Simulation summary

Crystal  Space group  Case  Method  Result
trigonal MgCd3Zn4O8  P3m1  -  MACE-MPA-0 (machine-learned potential)  elastic stiffness c44 24.52 GPa; polycrystalline Poisson's ratio ν (Hill average) 0.373; speed of sound (longitudinal, polycrystalline) 5.106 km s⁻¹; isotropic aggregate VS 2.295 km s⁻¹; θD from the mean sound velocity 319.8 K
orthorhombic InLi3O2  Cmme  -  r²SCAN+D4  computed VBM–CBM gap 0.00 eV
PtRu3GeSi3  Pm  on the lattice of PtNi3GeSi3  PBEsol  average nearest-neighbor distance 2.362 angstrom; Ru-site bond length averaged over the 10 nearest neighbours 2.536 angstrom
tetragonal Ba2FeTeO6  P4/mmm  ordered, space group P4/mmm, 33% unlike pairs  PBEsol  net magnetic moment μ 0.40 μB per atom